Calculated properties

Q: What does r2SCAN+rVV10 give for an adatom of Cl on free-standing puckered monolayer GeSe (remark: one charge is never the lowest in HSE06 (negative U); such values missed their lab check)?
A: The trap level E_t − E_v (+1/0) is 0.39 eV, the trap depth E_c − E_t (+1/0) is 1.22 eV, the (+1/0) charge transition level relative to the vacuum level is -4.60 eV, the trap level E_t − E_v (0/−1) is 0.52 eV, the trap depth E_c − E_t (0/−1) is 1.09 eV and the (0/-1) charge transition level relative to the vacuum level is -4.47 eV.

Task: estimate the DFT (PBEsol) result for hafnium replacing tantalum at the pure screw (1/2)⟨111⟩ dislocation in Ta (No. 229) (b = 1/2⟨111⟩, line direction ⟨111⟩, defect spacing of 8.5 Å along the line) (remark: the same calculation in r2SCAN missed its lab check).
Answer: E_b to the dislocation, positive if attractive 0.20 eV

Q: What does r2SCAN+rVV10 give for a free-standing (100) slab of polar orthorhombic (Pca21) ZrO2 with 6 cation layers (polar axis c, 1×2 cell, bare, 1 La for Zr and 1 F for O per 51 Å² cell, dopants in the outermost cation layer) (remark: not checked against measurements; the doped film is only metastable; the k-mesh can miss a band edge)?
A: The ionisation energy at the face closer to the dopants is 6.80 eV, the ionization energy (IE) on the side opposite the dopants is 7.58 eV, the depth of the conduction band minimum below the vacuum level of the face near the dopants is 2.78 eV, the electron affinity (E_vac − E_C), far face is 3.56 eV and the calculated band gap E_g (counting any surface states) is 4.02 eV.

Q: What does r2SCAN with a full core hole give for an O atom (neighbours Zn at 1.90 Å (which has 3 O), Zn at 1.92 Å (3 O), Zn at 1.97 Å (4 O), Zn at 2.08 Å (4 O); 2.61 Å from the defect) at an O vacancy (charge +2; the missing O was bonded to 1 Ga and 3 Zn; nearest metals Zn at 2.3 Å, Zn at 2.4 Å, Ga at 2.7 Å, Zn at 2.7 Å and Zn at 3.2 Å) in amorphous Ga-Zn mixed oxide with a molar Ga-to-Zn ratio of 1:5 (spectral broadening 1 eV, measured ZnO peak used as the energy calibration standard) (remark: not checked against measurements; a learned potential made the glass)?
A: The σ_peak (O K-edge absorption, 1st of 2 peaks) is 1.47 Mb and the O K-edge XAS peak cross-section (peak 2 of 2) is 0.42 Mb.

Q: What does hybrid DFT (HSE06) give for a chlorine–silicon defect pair (Cl(O)–Si(Al)) in alpha-Al2O3 (charge -1, spin 1/2, about C1 symmetry, nucleus: Cl with 3 Al at 2.13 to 2.22 Å, part of the defect, 2.71 Å from the atom with the most spin) (remark: the sign means little, as η is near 1)?
A: The quadrupolar coupling constant C_Q of chlorine-35 is 16.2 MHz and the electric field gradient asymmetry parameter is 0.96.

Q: What does DFT (r2SCAN) give for a Zn atom (with a share of the trapped electrons; neighbours O at 1.97, 2.00 and 2.04 Å; nearest metal In at 2.56 Å; 4.96 Å from the defect) at interstitial H (charge -1; as a hydroxyl; nearest metals Zn at 2.6 Å, In at 2.9 Å, In at 2.9 Å, Ga at 3.0 Å and In at 3.1 Å) in a-InGaZnO (In:Ga:Zn = 3:1:1) (remark: such values missed their lab check; a learned potential made the glass; it may ionize in a larger cell; metals trap two of the electrons, and in HSE06 such forms are almost never as stable as charge +1; the sign means little, as η is near 1)?
A: The ⁶⁷Zn quadrupolar coupling constant C_Q is -10.5 MHz and the quadrupolar asymmetry parameter η_Q is 0.74.

Task: estimate the PBEsol ΔSCF on HSE06 geometries result for a Si atom (bonded to 3 O at 1.61 to 1.63 Å and 1 Si at 2.36 Å; 1.2 Å from the defect's centre; 4.2 Å into the amorphous SiO2 from the interface at the C face (000-1) of 4H-SiC) at an O vacancy (charge 0; 3.4 Å into the amorphous SiO2 from the interface at the C face (000-1) of 4H-SiC) in a stack of nitrided SiO2 on the (0001) and (000-1) faces of 4H-SiC (remark: atoms' shifts narrowly missed their lab check; one small model of the interface; the frozen core made Si's shifts 12% too large in test molecules; includes this model's interface dipole).
Answer: Si 2p core-level shift relative to the mean binding energy inside defect-free 4H-SiC 1.66 eV, ΔE_init(Si 2p) relative to the mean binding energy inside defect-free 4H-SiC 0.49 eV and screening contribution to the Si 2p binding-energy shift, referenced to the average peak position inside the 4H-SiC without the defect 1.17 eV

Task: estimate the transition-state theory on PBEsol with r2SCAN+rVV10's prefactor result for a lone Ni atom adsorbed on Cu(110) with both in-plane lattice constants expanded by 1.5% (remark: not checked against measurements; the adatom is metastable, as it's lower once it enters or rearranges the surface).
Answer: per-path rate constant for hopping in the lowest-barrier direction at 25 °C 2.4e+06 s⁻¹, per-path rate constant for hopping in the lowest-barrier direction at 100 °C 3.9e+07 s⁻¹, per-path rate constant for hopping in the lowest-barrier direction at 250 °C 9.5e+08 s⁻¹ and per-path rate constant for hopping in the lowest-barrier direction at 400 °C 5.6e+09 s⁻¹

Task: estimate the DFT (r2SCAN) result for silicon-site magnesium in 4H-SiC (No. 186) (4H polytype, charge -1, nearly C3v symmetry, local vibrational mode: the 2nd highest of 4, mostly of atoms other than the defect's Mg, in a phonon gap) (remark: its lab check passed, but had no case like this).
Answer: ²⁴Mg → ²⁶Mg isotope shift of the harmonic frequency (defect Mg atom substituted) -1.9 cm⁻¹ and harmonic wavenumber shift on replacing ¹²C with ¹³C at a neighboring site 2.07 Å from the defect Mg atom -15.4 cm⁻¹

Task: estimate the r2SCAN on r2SCAN+rVV10 geometries result for a C atom (bonded to 2 H, N and C; one of 8 alike) of intact adsorbed Hf(NEt2)4 on bare Ru(0001) surface (adsorbed at a surface density of 0.63 × 10¹⁴ per cm²).
Answer: Bader effective charge of carbon in the ground state 0.30 e, C Bader charge (core-hole state, incl. hole charge) -0.78 e, screening electrons gained by the adsorbate with the core hole (Bader count, which overstates charge transfer) 0.57 and initial-state C 1s CLS range over like atoms (max − min) 0.66 eV

Q: What does TASK on r2SCAN geometries give for heavily Sn-doped InAlP2 (P-4m2) with 6.25% substitution on the Al sublattice (6.8×10²⁰ cm⁻³) (ordered alloy, neutral dopants in a periodic supercell, undoped r2SCAN lattice parameters, without SOC) (remark: not checked against measurements)?
A: The calculated average majority-spin Sn s-level energy in the gap above the valence-band edge is 2.07 eV, the calculated E − E_V at the bottom of the majority-spin Sn s gap level is 1.96 eV, the calculated top of the majority-spin Sn s level in the gap above the valence band edge is 2.15 eV, the filling of the majority-spin Sn s level in the gap is 100 % and the share on Sn of the majority-spin Sn s level in the gap is 29 %.

Q: What does RPBE//r2SCAN+rVV10 give for the reaction 1/2 H2(g) → H(surface) on H-passivated Ge(111) slab, one H per top Ge atom, with 6.4 H per square nanometre adsorbed on it (1.25 nm² surface cell) (remark: r2SCAN+rVV10 missed its lab check on metals; a rebuilt layer, which a real surface needn't reach)?
A: The average reaction energy from zero to this coverage is 0.25 eV and the mean energy change of the reaction on going from 4.8 nm⁻² to this coverage is 0.16 eV.

Task: estimate the PBEsol on HSE06 geometries result for a tungsten interstitial in ZB GaAs (charge +2, spin 1, about C3v symmetry, nucleus: As with 4 Ga at 2.50 to 2.53 Å and 1 W at 2.78 Å, 2.78 Å from the atom with the most spin, mean of 3 alike) (remark: the isotropic part lacks core polarization; in a test radical the isotropic part was over 25% off the all-electron value).
Answer: A_iso(⁷⁵As) 0.55 MHz and b(⁷⁵As) (anisotropic hf term, A∥ = a + 2b) 16.8 MHz

Q: What does LAK ΔSCF on r2SCAN geometries give for a Ga atom (neighbours O at 1.93, 1.97, 1.98 and 2.00 Å; H at 1.62 Å; nearest metal Ga at 2.99 Å; 1.62 Å from the defect) at an O vacancy with one H 3.2 Å away (charge -1; as H on metal; the missing O was bonded to 3 Ga; the metals nearest to the vacant site are Ga at 1.6 Å, In at 1.8 Å, Ga at 2.1 Å, Ga at 3.1 Å and Ga at 3.4 Å) in amorphous In-Ga mixed oxide with a molar In-to-Ga ratio of 1:5 (remark: not checked against measurements; a learned potential made the glass; metals trap two of the electrons, and in HSE06 such forms are almost never as stable as charge +1; without the cell's charged background, about 0.2 eV higher per unit of positive charge)?
A: The Ga 2p core-level binding energy shift relative to the Ga average in the defect-free film is 0.16 eV.

Task: estimate the DFT (r2SCAN) result for a lithium substitutional in Nb (No. 229).
Answer: Bader charge on Li 0.82 e, Li magnetic moment 0 Bohr magnetons, defect relaxation volume -2.8 Å^3 and shortest Li-Nb interatomic distance 2.87 Å

Q: What does DD-RSH-CAM give for La on Hf's site in HfO2 (P42/nmc) (remark: this method missed its lab check)?
A: The maximum stable charge state is 1 e and the lower limit of the stable charge states is -2 e.

Q: What does r2SCAN+rVV10 give for the etch step (*Si)2(*SiCl)CCl + Cl(g) → (*Si)(*SiCl)CCl2 + *Si• (Cl• breaking the C-Si back bond, from the C side; C in place of the reacting Si atom) on Si(100)-(2×1) passivated with one Cl per dimer atom (two per dimer) (1.18 nm² surface cell) (remark: not checked against measurements; without the halogen atom's spin-orbit coupling)?
A: The initial-state adsorption energy E_ads (negative values indicate binding) is -0.36 eV.

Task: estimate the HISS result for germanium-site magnesium in hexagonal GeO2 (total magnetic moment 0 μB for q = 0 and 1 μB for q = -1, metastable configuration at q = 0) (remark: it has rearranged away from the named sites; a lower electronic state was found; one vibration describes it poorly; from an extrapolated curve; such barriers missed their lab check, and real ones can be far lower).
Answer: classical barrier for electron capture at charge state 0 (configuration-coordinate diagram) 0.07 eV, Marcus barrier for conduction-band electron capture by the 0 charge state 0.00 eV and Marcus activation energy for hole capture by the defect in charge state -1 0.15 eV

Q: What does PBEsol on HSE06 geometries give for hafnium-site iron in ordered Hf0.5Zr0.5O2 (No. 7) (polar orthorhombic phase, Hf and Zr in alternate (001) planes, charge +1, spin 5/2, about C1 symmetry, nucleus: Zr with 7 O at 2.03 to 2.25 Å, 3.31 Å from the atom with the most spin) (remark: hardly checked against measurements for such a metal; a lower, rearranged state exists; not a gapped ground state in this method; the isotropic part is numerically unsure by about 3 MHz; the isotropic part lacks core polarization)?
A: The isotropic ⁹¹Zr HFCC is -2.69 MHz.

Q: What does DFT (PBEsol) give for C diffusion along the coincidence interface of Ru(0001) with Ta-terminated WC-type TaN(0001) (matched at 16:13 surface cells, rotated by 13.9°, TaN strained by 2.2% and 2.2%) (remark: the same calculation in r2SCAN missed its lab check; an idealized interface)?
A: The barrier to interstitial diffusion of C along [2-1-10] is 2.81 eV and the barrier to interstitial diffusion of C along [01-10] is 2.81 eV.

Q: What does DD-PBE0 on HSE06 geometries give for Cd on Ga's site next to Sc on Ga's site in wurtzite GaN (P63mc) (charge 0, spin 1/2, about Cs symmetry)?
A: The total spin population on the Cd atoms is 0.04 electrons, the total spin population on the Ga atoms is -0.03 electrons, the total spin population on the N atoms is 0.98 electrons and the total spin population on the Sc atoms is 0.01 electrons.

Q: What does ωB97M-V/SMD//B3LYP-D4 give for the first transition state in the aqueous oxidation of the In-As bond of In(OH)2(H2O)-AsH2 (a cluster model of InAs) by H2O2 with H3O⁺ (3 further explicit waters, etchant at 1 mol/L, its parts already together, multistep oxidation; at this point: As-O forms and O-O breaks) (remark: probably too high, as this functional overestimates saddles with a long O-O bond)?
A: The Wiberg index of the scissile In–As bond to the leaving group is 0.84, the partial charge on the central In from IAO population analysis is 1.33 e and the IAO partial charge of the leaving arsenic atom is 0.04 e.

Task: estimate the PBEsol ΔSCF on r2SCAN+rVV10 geometries result for a surface Zn atom (bonded to 2 F and O, and to F of the adsorbate; 1.1 Å below the adsorbate-free surface's top heavy atom) beside reacted WF6 (split into F5W (on O and Zn) and F (on Zn)) on fluorinated hexagonal (wurtzite) ZnO(10-10) with a surface F density of 11.9 nm⁻² (adsorbed at a surface density of 0.75 × 10¹⁴ per cm²) (remark: its lab check passed, but had no case like this; the surface is metastable, as it has a lower form; other products may be lower).
Answer: Zn 2p3/2 CLS relative to the substrate component 0.36 eV

Task: estimate the G0W0@ωB97X-D3(BJ)//ωB97X-D3(BJ) result for gaseous Ru(vtms)(CO)3 (name: tricarbonyl(vinyltrimethylsilane)ruthenium) (remark: not checked against measurements).
Answer: binding energy of the occupied level numbered 1 from the HOMO, degenerate sets counted once 7.7 eV, binding energy of the occupied level numbered 2 from the HOMO, degenerate sets counted once 8.5 eV, binding energy of the occupied level numbered 3 from the HOMO, degenerate sets counted once 9.3 eV, binding energy of the occupied level numbered 4 from the HOMO, degenerate sets counted once 9.6 eV, binding energy of the occupied level numbered 5 from the HOMO, degenerate sets counted once 10.3 eV and binding energy of the occupied level numbered 6 from the HOMO, degenerate sets counted once 10.9 eV